{"compound": "tetragonal (P42/nmc) Hf0.5Zr0.5O2 with Ca on 6.25% of the cation sites and compensating vacancies on 3.12% of the O sites", "system": "clamped to the polar phase's (001) plane at +2% biaxial strain, in its own lowest orientation, one quasi-random Hf15Zr15Ca2O62 cell", "method": "GGA-PBEsol", "remark": "not checked against measurements; the tetragonal cell is distorted, and is tetragonal only on average", "shortest edge of the pseudocubic cell [Å]": 5.033, "middle edge of the pseudocubic cell [Å]": 5.140, "longest edge of the pseudocubic cell [Å]": 5.354}
{"compound": "polar orthorhombic (Pca21) ZrO2", "system": "clamped to the polar phase's (001) plane at +1% biaxial strain, in its own lowest orientation", "method": "r2SCAN+rVV10", "remark": "not checked against measurements", "shortest edge of the pseudocubic cell [Å]": 5.033, "middle edge of the pseudocubic cell [Å]": 5.111, "longest edge of the pseudocubic cell [Å]": 5.323}